Q: What does optB88-vdW//rev-vdW-DF2 give for tetragonal P4Zn in P41212, tetragonal (remark: not checked against measurements)?
A: The harmonic Gibbs free energy of formation at 200 °C from solid Zn and black phosphorus is -0.125 eV per atom, the harmonic Gibbs free energy of formation at 300 °C from solid Zn and black phosphorus is -0.125 eV per atom and the harmonic Gibbs free energy of formation at 400 °C from solid Zn and black phosphorus is -0.126 eV per atom.

Q: What does r2SCAN+rVV10 give for the band of the rock of NH2 bonded to Si (2 modes per cell) at the reacting site after the step N-H* + HfCl4 → N-HfCl3* + HCl on Si(100)-(2×1) with 0.5 ML NH2 and 0.5 ML H (one of each on every dimer, NH2 all on one side of the row) (1.2 nm² surface cell) (remark: the product may have lower forms)?
A: The intensity-weighted ⟨ν̃_harm⟩ is 828 cm^-1 and the harmonic frequency with H replaced by D is 620 cm^-1.